Computed values

PBEsol gives a neutral Ti vacancy in ε-Ti2N in P42/mnm (24-atom cell, Ti-rich) an E$_f$ of 4.08 eV.
PBE+D3 predicts that Cd5STe4 in R3m has a calculated band gap of 0.27 eV.
PBEsol predicts that the (001) face of AlSc$_2$N$_3$ (aluminum scandium nitride) in #139 (19.6-Å-thick slab) (remark: doubtful: the gap is so narrow that the bands may be crossed or inverted) has a calculated band gap of 0.07 eV.
r²SCAN+rVV10 predicts that a neutral O vacancy (site 11 of 11) in Ta2O5 in Cm (42-atom cell, Ta-rich) (remark: doubtful: it includes the strain energy of another functional's geometry) has an E$_f$ of 0.71 eV.